Computed values

| compound | symmetry | system | functional | remark | result | experimental value |
|---|---|---|---|---|---|---|
| In5P2Sb3 | Imm2 | - | r2SCAN | - | a 4.455 angstrom; lattice parameter b 22.23 angstrom; c lattice constant 6.280 angstrom; D_calc 5.348 g cm⁻³; average nearest-neighbor distance 2.649 angstrom; minimum atomic pair distance r_min 2.560 angstrom | - |
| MoCu2Rh | P-6m2 | manganese atom occupying a molybdenum lattice site, x_Mn = 11.1% | LDA | - | a 2.613 angstrom; c lattice constant 8.611 angstrom; ⟨d_NN⟩ (dopant site, 12-fold coordination) 2.602 angstrom; relative change in volume per atom -0.935 % | - |
| SnSiO4 | P21 | - | PW91 | - | effective mass of electrons 0.60 mₑ | - |
| SiC3 | P-4m2 | - | r2SCAN | - | atomic volume 8.0 Å³ per atom | - |
| InScO3 | C2/m | (100) surface plane, 11.5 Å slab | HSE06 | - | calculated band-gap energy 3.61 eV | - |
| SrSe | I4/mmm | La substituting for Sr, under +3% of biaxial strain in the (001) plane, 1 in 16 | PBEsol | doubtful | net spin magnetization integrated over the cell 0.254 μ_B; maximum site-projected spin moment 0.025 μ_B | - |
| InGaAl2O6 | R3 | Cd substituting for Al (site 2 of 2), 1 in 8 | PBE | - | net spin magnetization integrated over the cell 1 μ_B; maximum site-projected spin moment 0.093 μ_B | - |
| LaCu2 | P6/mmm | (10-11) surface plane, 13.2 Å slab | SevenNet-0 (machine-learned potential) | - | surface energy σ 0.72 J/m2 | - |
| cesium chloride | Pm-3m | - | LDA | - | aggregate compressional wave velocity V_P 3.129 km/s; polycrystalline shear wave velocity 1.781 km/s; θ_D from the mean sound velocity 187.2 K | longitudinal speed of sound = 2.82 km/s (CsCl type, 286 K, Hill average from single-crystal constants, ultrasonic pulse), transverse speed of sound = 1.586 km/s (CsCl type, 298 K, Hill average from single-crystal constants, ultrasonic pulse), Debye temperature = 175 K (from measurements near half the Debye temperature) |
| hafnium oxide | Pbca | (001) surface plane, 15.1 Å slab | HSE06@PBE | - | calculated band-gap energy 5.09 eV | bulk HfO2 (monoclinic, P21/c): band gap = 5.7 eV |
| LuIn3 | Pm-3m | - | PBEsol | - | formation energy per atom -0.38 eV/atom | - |
| NaLi3S2 | Fd-3m | neutral oxygen interstitial, cell size N_atoms = 24 | r2SCAN | - | greatest distance moved by any host atom 0.476 angstrom | - |